Calculated properties

monoclinic P21/c HfO2 with 6.25% cation-site La doping and 1.56% of O sites vacant for charge compensation, film constrained in plane to the (001) net of the polar phase, biaxially strained by -2%, own lowest-energy orientation, alloy modeled by one Hf30La2O63 SQS | DFT-PBEsol (remark: not checked against measurements) | mean static permittivity (at fixed strain) 18.2 | static permittivity normal to the film (at fixed strain, with its long axis along the film's normal and its twofold axis in the film's plane) 15.9 | mean optical permittivity 5.00 | lowest principal static permittivity (at fixed strain) 15.6 | middle principal static permittivity (at fixed strain) 19.0 | highest principal static permittivity (at fixed strain) 19.9